Computed values

Q: What does RPBE//rev-vdW-DF2 give for AlH2(N(CH3)3)* → AlH(N(CH3)3)* + H* on Al/Ru-terminated RuAl(110) (remark: this method puts whole depositions too far uphill)?
A: The ΔE of reaction with adsorbates at infinite separation is -0.08 eV.